1. Br6CaMn (C2): r2SCAN+rVV10 average nearest-neighbor distance for bromine atoms 2.461 Å
2. BrCl3Cu2KTl (P1): DFT (r2SCAN) average nearest-neighbor distance for bromine atoms 2.254 Å
3. Be2Br3Cl3Cs2 (P1): DFT (r2SCAN) average nearest-neighbor distance for bromine atoms 2.161 Å
4. CsTaOBrCl3 (P1): DFT (r2SCAN) average nearest-neighbor distance for bromine atoms 2.536 Å
5. Rb2TeBrCl5 (Cm): DFT (r2SCAN) average nearest-neighbor distance for bromine atoms 2.703 Å, average nearest-neighbor distance for chlorine atoms 2.554 Å
6. CsTaOBr3Cl (P1): DFT (r2SCAN) average nearest-neighbor distance for bromine atoms 2.553 Å